Computed values

formula, system, theory, remark, result
amorphous In-Zn oxide (In:Zn = 5:1), "In atom (bonded to 6 O at 2.12 to 2.37 Å) (the higher in coupling of 2 such), defect-free, quenched sample 4", LAK on r²SCAN geometries, "such values missed their lab check, which had only other elements; a learned potential made the glass", ¹¹⁵In NMR quadrupolar coupling parameter C_Q 82 MHz
amorphous In-Ga oxide (In:Ga = 3:1), "In atom (bonded to 5 O; 2.92 Å from the defect) at interstitial H (charge +1; as a hydroxyl; nearest metals Ga at 2.5 Å, In at 2.6 Å, In at 2.9 Å, In at 3.0 Å and In at 3.1 Å)", HSE06 on r²SCAN geometries, "such values missed their lab check, which had only other elements; a learned potential made the glass", ¹¹⁵In NMR quadrupolar coupling parameter C_Q 142 MHz
amorphous indium gallium zinc oxide with an atomic ratio of In:Ga:Zn = 3:1:1, "In atom (with a share of the trapped electrons; neighbours O at 2.13, 2.13 and 2.18 Å; nearest metal Ga at 2.60 Å; 2.73 Å from the defect) at interstitial H (charge -1; as a hydroxyl; nearest metals In at 2.7 Å, In at 2.7 Å, In at 2.7 Å, In at 2.8 Å and Ga at 3.1 Å)", r2SCAN, "such values missed their lab check, which had only other elements; a learned potential made the glass; metals trap two of the electrons, and in HSE06 such forms are almost never as stable as charge +1; includes a lasting rearrangement of the glass", ¹¹⁵In NMR quadrupolar coupling parameter C_Q -416 MHz; EFG asymmetry parameter η 0.25
amorphous indium-gallium oxide (2:1 In:Ga), "In atom (bonded to 5 O at 2.07 to 2.13 Å), sample 8, generated by quenching, no defect introduced", r²SCAN with semicore states, "such values missed their lab check, which had only other elements; a learned potential made the glass; the sign means little, as η is near 1", ¹¹⁵In NMR quadrupolar coupling parameter C_Q 167 MHz
amorphous indium-zinc oxide (2:1 In:Zn), "In atom (bonded to 6 O; 2.59 Å from the defect) at interstitial H (charge +1; as a hydroxyl; nearest metals In at 2.6 Å, In at 2.6 Å, In at 2.9 Å, In at 3.4 Å and In at 3.5 Å)", HSE06 on r²SCAN geometries, "such values missed their lab check, which had only other elements; a learned potential made the glass", ¹¹⁵In NMR quadrupolar coupling parameter C_Q -229 MHz
amorphous In-Ga-Zn oxide (In:Ga:Zn = 4:1:1), "In atom (bonded to 6 O; 3.40 Å from the defect) at an O vacancy with one H 4.2 Å away (charge -1; as H on metal; the missing O was bonded to 1 In and 2 Ga; the metals nearest to the vacant site are Zn at 1.7 Å, In at 1.8 Å, In at 2.3 Å, In at 2.4 Å and Ga at 3.5 Å)", LAK on r²SCAN geometries, "such values missed their lab check, which had only other elements; a learned potential made the glass; metals trap two of the electrons, and in HSE06 such forms are almost never as stable as charge +1; the sign means little, as η is near 1", ¹¹⁵In NMR quadrupolar coupling parameter C_Q 114 MHz
amorphous In-Ga-Zn oxide (In:Ga:Zn = 3:2:1), "In atom (bonded to 6 O; 3.49 Å from the defect) at an O vacancy holding one H (charge -1; as H on metal; the missing O was bonded to 2 In and 1 Ga; nearest metals In at 1.9 Å, In at 2.1 Å, Ga at 2.4 Å, Ga at 3.3 Å and Ga at 3.4 Å)", HSE06 on r²SCAN geometries, "such values missed their lab check, which had only other elements; a learned potential made the glass; it may ionize in a larger cell; metals trap two of the electrons, and in HSE06 such forms are almost never as stable as charge +1", ¹¹⁵In NMR quadrupolar coupling parameter C_Q -313 MHz